bare Cu(111) versus amorphous SiO2 with 4.1 OH per nm², initial uptake of trichloro(cyclopentadienyl)hafnium after the inhibitor bis(dimethylamino)dimethylsilane (100 Pa; a layer with a one-molecule gap in each cell wherever it stays), precursor at 10 Pa / transition-state theory on rev-vdW-DF2//r²SCAN+rVV10 (no better than guessing on published processes) (remark: this method missed its lab check on sticking probabilities; first steps on ideal surfaces, not a film's selectivity; one patch of a glass that a learned potential made; the limits are for a further step that takes 1 s or no time; the slab has a lower form; this approach missed its lab check on selectivity; uptake on SiO2 may be too high) / lower bound on the orders of magnitude by which uptake is faster on Cu(111) than on SiO2 at 150 °C: -3.2 / lower bound on the orders of magnitude by which uptake is faster on Cu(111) than on SiO2 at 250 °C: -4.9 / upper estimate of log10 of the uptake rate on Cu(111) relative to SiO2 at 150 °C: 6.3 / upper estimate of log10 of the uptake rate on Cu(111) relative to SiO2 at 250 °C: 5.6